Computed values

Formula, Symmetry, Case, Functional, Result
Bi2Te2S, -, "2D form, +2% biaxial strain in its plane", PBE+D4, "energy relative to the unstrained cell 6.018 meV/atom; mean in-plane stress, positive in tension 1.540 N/m"
ordered W0.5Mo0.5Se2, #59, -0.5% uniaxial strain along [010], GFN1-xTB (tight binding), "energy relative to the unstrained cell 0.110 meV/atom; uniaxial stress, positive in tension -0.355 GPa"
TaMoCo3Ni3, Pm, -2.25% biaxial strain in the (001) plane, PBEsol, "energy relative to the unstrained cell 19.96 meV/atom; mean in-plane stress, positive in tension -12.76 GPa"
WMoS4, P-6m2, +1.2% uniaxial strain along [11-20], PET-OMAD-S+D3(BJ) (machine-learned potential), "energy relative to the unstrained cell 1.595 meV/atom; uniaxial stress, positive in tension 2.646 GPa"
GeSiN2O, #8, -1% uniaxial strain along [100], PET-OMat-S (machine-learned potential), "energy relative to the unstrained cell 0.646 meV/atom; uniaxial stress, positive in tension -1.657 GPa"
sodium bismuth sulfide (NaBiS2), #166, "+2.25% biaxial strain in the (0001) plane, other dimensions held", PBEsol, "energy relative to the unstrained cell 7.882 meV/atom; mean in-plane stress, positive in tension 2.444 GPa"
zirconium monosilicide (ZrSi), #194, +0.8% biaxial strain in the (0001) plane, PBEsol, "energy relative to the unstrained cell 0.998 meV/atom; mean in-plane stress, positive in tension 1.085 GPa"
GaAl5PAs5, P3m1, "-2.25% biaxial strain in the (0001) plane, other dimensions held", SevenNet-l3i5 (machine-learned potential), "energy relative to the unstrained cell 9.558 meV/atom; mean in-plane stress, positive in tension -3.979 GPa"
Sc3GaN4, P4/mmm, +2.4% shear strain between [100] and [001], r2SCAN, energy relative to the unstrained cell 3.373 meV/atom; shear stress 4.108 GPa
CoCu intermetallic, #166, "+1.5% uniaxial strain along [11-20], other dimensions held", MACE-MPA-0 (machine-learned potential), "energy relative to the unstrained cell 2.536 meV/atom; uniaxial stress, positive in tension 4.587 GPa"
zinc silicon nitride (ZnSiN2), #166, +1.8% shear strain between [0001] and [11-20], LDA, energy relative to the unstrained cell 0.789 meV/atom; shear stress 1.675 GPa
GST (Ge2Sb2Te5), #8, -1.2% uniaxial strain along [001], PBEsol, "energy relative to the unstrained cell 1.066 meV/atom; uniaxial stress, positive in tension -0.935 GPa"